Computed values

(NH<sub>2</sub> + H)/Si(100)-(2×1) with one pair on every dimer and all pairs oriented alike along the row, band of the Si-H stretch of SiH bonded to three Si (3 modes per cell) at the reacting site after the step N-H* + HfCl4 → N-HfCl3* + HCl, 1.2 nm² per periodic cell; GGA-PBEsol (remark: not checked against measurements; the product may have lower forms); out-of-plane IR intensity per cell: 18 km/mol
Ta2B in I4/mcm, r2SCAN structure; HSE06 + Boltzmann transport with a constant mean free path (remark: the same calculation in r2SCAN missed its lab check; the lattice has imaginary phonons at 295 K in one or more functionals; so anisotropic that a polycrystal's value can lie far from the mean); Hall carrier concentration n<sub>H</sub> at 295 K (from the magnitude of the mean R<sub>H</sub>): 9.94 ×10²² cm⁻³; Hall mobility μ<sub>H</sub> at 295 K per nanometer of mean free path: 0.507 cm2/V·s
thermal Ru ALD on Ru(0001) using sequential pulses of Ru(acac)2(CO)<sub>2</sub>, O<sub>2</sub> and H<sub>2</sub>, doses: 10 Pa for 2 s then 100 Pa for 10 s then 100 Pa for 10 s, with 5 s purges, acac: acetylacetonate; a mean-field microkinetic model on optB88-vdW//rev-vdW-DF2 (worse than guessing on published processes) (remark: this model missed its lab check; the model has no sink for the precursor's carbon, so any that stays limits growth); minimum temperature of the ALD window, scanned from 50 to 400 °C: 150 °C
gaseous GaMe3(C2H4); PBE0-D3(BJ); shortest Ga-C distance, centre to ligand: 1.974 Å; longest gallium-carbon distance from centre to ligand: 2.772 Å; IAO atomic charge at the Ga center: 0.88 e; net Bader charge on the Ga center: 1.32 e
Al-terminated θ-CuAl2(110) / one sheet of graphene / Al-terminated θ-CuAl2(110) junction, layers listed bottom up, coincidence at 1:4:1 surface cells, strain ≤ 1.3%, successive twists 28° then 28° between close-packed directions, zigzag direction for the 2D sheet; r2SCAN + Landauer transport (remark: this method missed its lab check on sharp joins of pure metals; an idealized interface; may not be converged); Sharvin-corrected specific resistance: 33.1 fΩ m²; electron reflection coefficient R (mean): 96.8 %; specific Landauer conductance (per unit area): 0.02919 ×10¹⁵ S/m²
Ge(100)-(2×1), with one OH and one H on each dimer, and every OH on the same side of the row, band of the bend of OH bonded to Ge (mixed with the rock of CH3 bonded to N; one mode per cell) at the reacting site after the step O-H* + Hf(NMe2)4 → O-Hf(NMe2)3* + HNMe2, 1.3 nm² cell; GGA-PBEsol (remark: not checked against measurements; the product may have lower forms); out-of-plane IR intensity per cell: 35 km/mol
Mg in place of Al at the 180° domain wall on (21-30) in wurtzite AlN, an IDB* with a kink every 2½ cells, whose step moves those kinks, charge -1, one defect per 82 Å² of wall; r2SCAN+rVV10 (remark: not checked against measurements); energy barrier for moving the defect-free domain wall over the same wall area: 1.025 eV
non-crystalline Ga<sub>2</sub>O<sub>3</sub>, O atom (bonded to 3 Ga; 2.85 Å from the defect) at an O vacancy holding one H (charge -1; as H on metal; the missing O was bonded to 3 Ga; nearest metals Ga at 1.6 Å, Ga at 1.9 Å, Ga at 2.4 Å, Ga at 3.2 Å and Ga at 3.5 Å); r²SCAN (remark: not checked against measurements; a learned potential made the glass; metals trap two of the electrons, and in HSE06 such forms are almost never as stable as charge +1; without the cell's charged background, about 0.2 eV higher per unit of positive charge; with the core hole its sign may differ); initial-state O 1s core-level binding energy shift relative to the O average in the defect-free film: -0.07 eV; initial-state chemical shift of the O 1s XPS binding energy from the same atom's defect-free value: -0.18 eV
amorphous In-Ga-Zn-O (In:Ga:Zn = 1:3:2), O atom (bonded to 1 In, 2 Ga and 1 Zn; 3.43 Å from the defect) at interstitial H (charge +1; as a hydroxyl; nearest metals Ga at 2.4 Å, Ga at 2.5 Å, Ga at 2.5 Å, Ga at 2.7 Å and In at 3.2 Å); LAK on r2SCAN geometries (remark: such values missed their lab check; a learned potential made the glass; the sign means little, as η is near 1); ¹⁷O quadrupolar coupling constant C_Q: -3.16 MHz
β-Si3N4(0001) with 6.0 OH and 6.0 NH per nm², MoO2Cl2 adsorbed on a full inhibitor layer of (dimethylamino)trimethylsilane (bound by SiMe3(NMe2) + H* → SiC3H9* + C2H7N; 2.0 per nm²), less one molecule per cell,, 1.50 nm² cell, gas at 10 Pa; transition-state theory on optB88-vdW//r2SCAN+rVV10 (remark: not checked against measurements; the slab has a lower form; with estimated vibrations); log₁₀ of the equilibrium fractional surface coverage of the undissociated molecule at 400 °C, reactions excluded: -7.1
amorphous InGaZnO4 of low density (5.53 g/cm³), In atom (bonded to 6 O; to 5 O without the defect; 3.66 Å from the defect) at an O vacancy (charge +2; the missing O was bonded to 1 In, 2 Ga and 1 Zn; nearest metals In at 2.4 Å, Ga at 2.5 Å, Zn at 2.5 Å, Ga at 2.7 Å and Ga at 3.3 Å); r²SCAN (remark: such values missed their lab check, which had only other elements; a learned potential made the glass); QCC C_Q for In-115: -142 MHz; EFG asymmetry parameter η: 0.81
gaseous CoCl(CO)3⁻, doublet, anion of: tricarbonylchlorocobalt; ωB97X-D3(BJ); ZPE: 0.656 eV; lowest normal-mode frequency (harmonic): 47 cm⁻¹; highest harmonic frequency ω<sub>max</sub>: 2108 cm⁻¹
reactant complex of the gas-phase oxidative addition Ir(acac)(CO) + CH3OH → IrH(CH3O)(acac)(CO), singlet; acac: acetylacetonate; PW6B95-D3(BJ)//ωB97X-D3(BJ) (remark: not checked against measurements); enthalpy change from the free reactants at 298 K: -129.7 kJ/mol
amorphous Al2O3 with 7.2 OH per nm², reaction [C2H5O]* + MoCl5 → Cl* + [C2H5O]MoCl4 at a full inhibitor layer of ethanol (bound by EtOH + OH* → C2H5O* + H2O; 5.4 per nm²), 1.11 nm² cell, gas at 10 Pa; transition-state theory on rev-vdW-DF2//r2SCAN+rVV10 (remark: not checked against measurements; from a constrained structure, not a true saddle; in the adsorbed product the ligand only bridges to the surface; one patch of a glass that a learned potential made; the slab has a lower form; with estimated vibrations); log10(net TOF / s⁻¹) at 250 °C, without competing reactions: -0.3; log10(net TOF / s⁻¹) at 400 °C, without competing reactions: -0.8; log10(net TOF / s⁻¹) at 550 °C, without competing reactions: -1.1
Mo(CH2CHCH2)Cp(CO) adsorbed on Mo(321); optB88-vdW//rev-vdW-DF2 (remark: the same calculation in rev-vdW-DF2 missed its lab check); formation energy w.r.t. Mo(s) + CH<sub>4</sub>(g) + H<sub>2</sub>O(g) + H<sub>2</sub>(g): 5.78 eV
Al in Fm-3m, #225, cleavage fracture on a (111) plane decorated with Au_Al substitutional defects, Au coverage 3.63 atoms nm⁻² or 1 per 4 primitive 1×1 cells, no net cell charge, cleavage through a 2.30 Å interlayer gap; r2SCAN+rVV10 on r2SCAN geometries (remark: not checked against measurements); rigid ΔW<sub>sep</sub> per Au atom (doped minus pure crystal): -0.21 eV; ideal cleavage strength (rigid separation, estimated at the opening where the r2SCAN stress peaks): 13.2 GPa; relative change in peak traction compared with the pure crystal, estimated at the r2SCAN peak opening: -5.7 %